Computed values

Calculations on Pt₂SnSi in Pmn2₁ with r2SCAN yield a mass per unit volume of 12.91 g/cm^3, a decomposition energy (negative if stable) of 56 meV/atom, a cohesive energy of 5.42 eV/atom and a DOS at the Fermi level of 0.26 per eV per atom.
With r2SCAN, we obtain for Ti₄NiCu in P4/mmm a mass per unit volume of 5.85 g/cm^3, a decomposition energy (negative if stable) of 1 meV/atom, a cohesive energy of 4.74 eV/atom and a DOS at the Fermi level of 0.63 per eV per atom.
With r²SCAN+rVV10, we obtain for CsSc(SH)₄ in I4̄ a mass per unit volume of 2.49 g/cm^3, a decomposition energy (negative if stable) of 86 meV/atom and a cohesive energy of 3.51 eV/atom.
Calculations on MgCdSn in F4̄3m with r2SCAN yield a mass per unit volume of 5.61 g/cm^3, a decomposition energy (negative if stable) of 84 meV/atom, a cohesive energy of 2.06 eV/atom and a DOS at the Fermi level of 0.22 per eV per atom.
With r2SCAN, we obtain for Zr₄Re₅Tc₃ in P6̄m2 a mass per unit volume of 12.76 g/cm^3, a decomposition energy (negative if stable) of 4 meV/atom, a cohesive energy of 6.99 eV/atom and a DOS at the Fermi level of 0.81 per eV per atom.
Calculations on TbAuO₂ in R3̄m with r2SCAN yield a mass per unit volume of 9.62 g/cm^3 and a decomposition energy (negative if stable) of 68 meV/atom.
With r2SCAN, we obtain for MgTi₃O₅ in Cm a mass per unit volume of 4.55 g/cm^3, a decomposition energy (negative if stable) of 55 meV/atom, a cohesive energy of 6.32 eV/atom and a DOS at the Fermi level of 0.23 per eV per atom.
Calculations on Ba₂ZrSi₂O₈ in P4bm with r2SCAN yield a mass per unit volume of 4.60 g/cm^3, a decomposition energy (negative if stable) of 25 meV/atom and a cohesive energy of 6.55 eV/atom.
With r2SCAN, we obtain for Fe2NiSi in F-43m a mass per unit volume of 7.41 g/cm^3, a decomposition energy (negative if stable) of 13 meV/atom, a cohesive energy of 4.97 eV/atom and a DOS at the Fermi level of 0.43 per eV per atom.
With PBE, we obtain for Hf5GaSn2 in I4/mcm a mass per unit volume of 11.80 g/cm^3, a decomposition energy (negative if stable) of -20 meV/atom, a cohesive energy of 5.55 eV/atom and a DOS at the Fermi level of 0.87 per eV per atom.
With r2SCAN, we obtain for potassium lithium molybdate in P6₃ a mass per unit volume of 2.84 g/cm^3, a decomposition energy (negative if stable) of 13 meV/atom and a cohesive energy of 5.06 eV/atom.
Calculations on Cs3Pd3Tl4 in R-3m with r2SCAN yield a mass per unit volume of 5.25 g/cm^3, a decomposition energy (negative if stable) of 172 meV/atom, a cohesive energy of 2.31 eV/atom and a DOS at the Fermi level of 0.69 per eV per atom.
With HSE06, we obtain for Ho2(BF4)3F3 in C2 a mass per unit volume of 3.76 g/cm^3 and a decomposition energy (negative if stable) of 4 meV/atom.
Calculations on NaGeCl₃ in Pnma with r²SCAN+rVV10 yield a mass per unit volume of 2.74 g/cm^3, a decomposition energy (negative if stable) of -7 meV/atom and a cohesive energy of 3.27 eV/atom.
Calculations on Gd₂Ru₃Ge₅ in Ibam with r2SCAN yield a mass per unit volume of 9.20 g/cm^3, a decomposition energy (negative if stable) of -36 meV/atom, a cohesive energy of 5.29 eV/atom and a DOS at the Fermi level of 0.14 per eV per atom.
Calculations on ErHf₂B₆ in P6/mmm with PBE yield a mass per unit volume of 10.37 g/cm^3, a decomposition energy (negative if stable) of -18 meV/atom and a DOS at the Fermi level of 0.16 per eV per atom.